Ba2GeO2S2 (P21/m), (010) slab, 12.2 Å film by DFT (r2SCAN) -> ionisation energy 5.87 eV
Ca4IrCu (C2/c), (001) surface, 8.0 Å film by optB88-vdW -> vacuum work function 2.54 eV
Rb3CrH6 (rubidium chromium hydride) (Fm-3m) by DFT-PBEsol -> calculated widest band gap in the vicinity of the Fermi level 1.845 eV, calculated HOMO-LUMO energy gap ΔEHL 1.845 eV
RuRhCo (I4mm), (110) surface, 9.3 Å film by hybrid DFT (HSE06) (remark: doubtful: it includes the strain energy of another functional's geometry) -> γ_surf 2.16 J m⁻²
Mg2ZnHgTe4 (Pm) by hybrid DFT (HSE06) -> calculated band gap 1.85 eV
Hf-Ti-Al compound HfTiAl2 (P4/mmm), Na(Hf) center, 1 in 8 by DFT (LDA) (remark: doubtful: it includes the strain energy of another functional's geometry) -> substitution energy E_sub 2.01 eV
SrCuGaN (P4/nmm), (100) surface, 11.2 Å film by DFT-PBEsol -> N(E) within ~0.2 eV of EF 0.247 states/eV per atom
ZnGePAs (I212121), Si(Ge) center, 1 in 8 by DFT-PBEsol -> substitution energy E_sub -0.29 eV
Mn2SCl2 (C2/m), S(Cl)⁰ center, 30-atom cell by optB88-vdW -> calculated widest band gap in the vicinity of the Fermi level 0.725 eV, calculated HOMO-LUMO energy gap ΔEHL 0.074 eV
Mg-Co-Al compound Mg2CoAl3 (P63/mmc), Va(Al)⁰ center, 36-atom cell, from the pure elements by DFT (LDA) (remark: doubtful: it includes the strain energy of another functional's geometry) -> formation energy E_f 1.29 eV
W3MoS2Se4Te2 (P3m1), As(Se) center (site 3 of 4), 1 in 12 by MACE-MPA-0 (machine-learned potential) (remark: doubtful: it includes the strain energy of another functional's geometry) -> substitution energy E_sub 1.34 eV
Cu2ZnSiSe4 (Pmn21), Cd substituting for Zn, 1 in 4 by DFT-PBEsol -> substitution energy E_sub 0.21 eV
Mg2CdHgSe4 (magnesium cadmium mercury selenide) (P3m1) by DFT-PBEsol -> electron band mass 0.07 mₑ
Sr-Pd-Al compound SrPd2Al (Pmmn), (100) slab, 8.6 Å film by r²SCAN+rVV10 -> N(E) within ~0.2 eV of EF 0.406 states/eV per atom
LaRhGe (lanthanum rhodium germanide) (C2/m), (001) slab, 20.7 Å film by r²SCAN+SOC -> N(E) within ~0.2 eV of EF 0.473 states/eV per atom
GaSe2 (gallium selenide) (P-1) by PET-MAD-S 1.6+D3(BJ) (machine-learned potential) -> volume per atom 25.8 Å^3/atom
InAlPAs (P1), Va(P)⁰ center (next to 3 Al and 1 In), 32-atom cell by MGGAC -> net spin magnetic moment per cell 1 μB, largest atomic spin magnetic moment 0.154 μB
Ba-Sr-Mg compound Ba3SrMg8 (R3m), Sn(Mg) center (site 4 of 4), 1 in 32 by DFT-PBEsol -> N(E) within ~0.4 eV of EF 0.827 states/eV per atom
MgCd5Te6 (magnesium cadmium telluride) (P-4m2), P(Te) center (site 1 of 3), 1 in 12 by DFT (r2SCAN) -> substitution energy E_sub 1.87 eV
MgCoF5 (magnesium cobalt fluoride) (C2/c), Va(Mg)⁰ center, 28-atom cell by DFT (r2SCAN) (remark: not the ground state) -> net spin magnetic moment per cell 16 μB, largest atomic spin magnetic moment 3.343 μB
Ti3Mo5 (C2/m) by r²SCAN+D3(BJ)-ATM -> volume per atom 15.6 Å^3/atom
Ta3W3C2N4 (P3m1), Cl substituting for N (site 3 of 4), 1 in 16 by rev-vdW-DF2 (remark: doubtful: it includes the strain energy of another functional's geometry) -> substitution energy E_sub 6.19 eV
scheelite-type EuVO4 by DFT-PBEsol -> total magnetic moment per atom 1.00 Bohr magnetons per atom
Mg-Cu-Ga compound MgCu3Ga2 (P63/mmc) by r²SCAN+rVV10 (remark: doubtful: it includes the strain energy of another functional's geometry) -> formation energy per atom -0.12 eV per atom